When a surface Hf atom (bonded to 4 F and 4 O; 2.2 Å below the adsorbate-free surface's top heavy atom) beside intact adsorbed hexafluoroacetylacetone (enol) on fluorinated (1̄11) facet of m-HfO₂ (θ_F = 18.3 nm⁻²) (coverage 0.76 per nm²) is calculated with r2SCAN ΔSCF on r2SCAN+rVV10 geometries (remark: its lab check passed, but had no case like this; the surface is metastable, as it has a lower form; its calibration, in a metal, may not carry over; a bond of the surface opens; less sure for a transition metal in a compound), the Hf 4f7/2 core-electron binding energy (CEBE) from the adsorbate-free substrate's vacuum level on a scale anchored to one measured line is 24.91 eV.